Computed values

We ran ωB97M-V/SMD//B3LYP-D4 with no outer waters on [Ce(C₆H₅O₇)(OH)(H₂O)₄]⁻(aq) (distorted dodecahedral, doublet, ligand bound by 1 alcohol OH and 2 carboxyl O, protonated at coordinated alcohol O; ligand, in any protonation state: citrate) and found that its lowest Wiberg bond order from Ce to the ligand's carboxyl O is 0.39, its highest Wiberg bond order from Ce to the ligand's carboxyl O is 0.43, its Wiberg bond order from Ce to the ligand's alcohol OH is 0.31, its Wiberg bond order from Ce to hydroxide is 0.67, its lowest Wiberg bond order from Ce to water is 0.17 and its highest Wiberg bond order from Ce to water is 0.27.